Computed values

| Crystal | Space group | System | Method | Remark | Valence band maximum below the vacuum level [eV] |
|---|---|---|---|---|---|
| AsSe₂ | C2/m | 2D sheet, 3 monolayers | HSE06+D3 | - | 5.34 |
| Zn₂BeSTe₂ | P6₃mc | (101̄0) surface, thickness t = 6.9 Å | HSE06 | - | 5.58 |
| HgSrO₂ | - | film, in (112̄0) orientation,, approximately 12 Å thick | r2SCAN | - | 4.59 |
| RbKSe5 | Cm | (010) surface, 21.0 Å film | rev-vdW-DF2 | doubtful: the cells may differ in a second way, such as a distortion that only some of them made, so their differences needn't come from the stated change | 4.51 |
| ZrO₂ (zirconium oxide) | - | film, in (001) orientation,, approximately 8 Å thick | PBEsol | - | 7.16 |
| Ca4ZnO5 | I4 | (110) surface, 10.4 Å film | r²SCAN+rVV10 | - | 3.68 |
| Cs2RbScF6 | Fm-3m | (110) surface, 13.2 Å film | r²SCAN+SOC | - | 7.40 |
| YbCs₂Cl₄ | I4/mmm | (100) surface, thickness t = 10.6 Å | v2-sregTM | 4f levels left out | 6.23 |